Calculated properties

SrSb2 (P21/m)
functional: MS-PBEl
remark: doubtful: it includes the strain energy of another functional's geometry
formation energy: -0.68 eV atom⁻¹